Simulation summary

CaPb2Te3 [Immm] by DFT (PBEsol) -> frequency of the lowest Γ-point optical mode (negative values denote imaginary frequencies) 38.29 cm^-1
rhombohedral Sc₄Pt₂PdLi [R-3m] by PET-OMat-S (machine-learned potential) -> atomic volume 18.1 Å³/atom